Computed values

## orthorhombic Si1 Sn1 Y2 (#38)
r²SCAN results
nearest-neighbour bond length d(Sn–Si): 2.77 Å
nearest-neighbour bond length d(Y–Si): 2.94 Å

## monoclinic Al2 Ba5 Ge7 (#12)
r²SCAN results
E_f: -0.63 eV per atom

## TiVMoAl (F-43m)
r²SCAN results
real permittivity ε′ at 633 nm: 5.1
imaginary dielectric function ε2(633 nm): 25

## monoclinic C₃H₆N₁₀O₂ (#7)
r2SCAN+rVV10 results
average Bader volume per C atom: 5.7 Å^3
average Bader volume per H atom: 2.8 Å^3
average Bader volume per O atom: 15.2 Å^3
average Bader volume per N atom: 13.9 Å^3

## rhombohedral In6 O12 Re1 (#148)
r²SCAN results
mass density: 7.57 g/cm3

## tetragonal Br5 Cs2 Nb1 Se1 (#107)
r2SCAN+rVV10 shifted to the HSE06 gap results
static refractive index n(0): 2.12
ε_inf: 4.50
n at 589 nm: 2.30
zero-frequency electronic birefringence Δn(0): 0.187
refractive-index anisotropy at 589 nm: 0.274
direct absorption edge (α = 1 μm⁻¹): 2.73 eV

## Zr2CN (P4/mmm)
r²SCAN results
average Bader volume per Zr atom: 11.4 Å^3
average Bader volume per C atom: 14.4 Å^3
average Bader volume per N atom: 13.0 Å^3

## monoclinic Cs1 Ga1 S4 Sn1 (#11)
r2SCAN+rVV10 results
energy above the convex hull: 71 meV atom⁻¹
cohesive energy Ec: 3.68 eV per atom
mass density: 3.68 g/cm3
ΔHf (incl. SOC): -0.885 eV per atom
expt.: Cs1 Ga1 S4 Sn1 (β, cubic): density = 3.747 g/cm³ (calculated from X-ray cell)

## orthorhombic Ca4 Ga3 Pd1 (#25)
r²SCAN results
CIE L*: 81
a* value: -1
b* (CIELAB color): 7
C* (CIELAB color): 7

## tetragonal La1 Pd6 Te2 (#107)
r²SCAN results
absorptive part of the interband relative permittivity at 0.5 eV: 58
absorptive part of the interband relative permittivity at 0.75 eV: 28
absorptive part of the interband relative permittivity at 1 eV: 18
absorptive part of the interband relative permittivity at 1.25 eV: 21
absorptive part of the interband relative permittivity at 1.5 eV: 22
absorptive part of the interband relative permittivity at 2 eV: 15

## monoclinic C₃H₃AgN₂O₃S (#14)
r2SCAN+rVV10 results
nearest-neighbour bond length d(N–H): 1.02 Å
nearest-neighbour bond length d(C–H): 1.08 Å
nearest-neighbour bond length d(C–N): 1.33 Å
closest C–C contact distance: 1.39 Å
nearest-neighbour bond length d(O–S): 1.46 Å
nearest-neighbour bond length d(Ag–N): 2.11 Å

## hexagonal B1 Rh2 Y1 (#180)
r²SCAN results
electric field gradient Vzz at Y: -4.50 ×10²¹ V/m²
Y quadrupolar asymmetry parameter ηQ: 0.20
electric field gradient Vzz at Rh: -8.10 ×10²¹ V/m²
Rh quadrupolar asymmetry parameter ηQ: 0.77
electric field gradient Vzz at B: -1.04 ×10²¹ V/m²
B quadrupolar asymmetry parameter ηQ: 0.93

## tetragonal Ge4 Mn1 Ru1 (#140)
r²SCAN results
per-atom electron population of the occupied Mn(3d) states: 5.6
mean energy of the filled manganese 3d states measured from the Fermi level: -3.18 eV
per-atom electron population of the occupied Ru(4d) states: 7.4
mean energy of the filled ruthenium 4d states measured from the Fermi level: -3.20 eV
per-atom electron population of the occupied Ge(4s) states: 1.5
mean energy of the filled germanium 4s states measured from the Fermi level: -8.76 eV

## monoclinic Ba3 In2 Se6 (#15)
r2SCAN+rVV10 results
energy above the convex hull: 36 meV atom⁻¹
cohesive energy Ec: 4.20 eV per atom
mass density: 5.31 g/cm3

## rhombohedral Ce3 K4 Na1 S8 (#166)
r2SCAN+rVV10 results
largest sphere-integrated spin magnetisation: 0.39 μ_B

## PrP3O9 (C2221)
r²SCAN results
remark: 4f levels left out
dE_g/dP: 45.7 meV/GPa
theoretical band gap volume deformation potential: -3.31 eV
theoretical slope of the minimum direct gap vs. ln(V/V0): -3.29 eV
bulk modulus of elasticity: 72.3 GPa